When orthorhombic MgHfY2 [Pmm2] (under 8 GPa pressure) is calculated with MACE-MPA-0 (machine-learned potential), the atomic volume is 24.0 Å^3/atom.